First-principles data

## amorphous SiOₓ with x = 1.5 (modelled as Si44O66), reaction Si-O + NH3 → Si-NH2 + H-O of one molecule with one Si-O bond, at one 1.63 Å bond picked for a low product, with the attacked Si bonded to 4 O, and the leaving O to 2 Si at an angle of 153° to the bond, in the product
r2SCAN+rVV10 results
remark: the glass is a bond-switching model
Bader charge of the attacked Si: 3.24 e
Bader charge of the leaving O: -1.48 e
Bader charge of the molecule's N: -1.62 e
Bader charge of the transferred H: 0.66 e

## SiOCN (amorphous, 11 at% H, model formula Si40O40N18C10H14), reaction Si-N + H2S → Si-SH + H-N of one molecule with one Si-N bond, at one 1.81 Å bond picked as typical, with the attacked Si bonded to 2 O and 2 N, and the leaving N to 3 Si at angles of 106° and 127° to the bond, before the molecule comes
r2SCAN+rVV10 results
remark: the glass is a bond-switching model
Bader charge of the attacked Si: 3.16 e
Bader charge of the leaving N: -2.30 e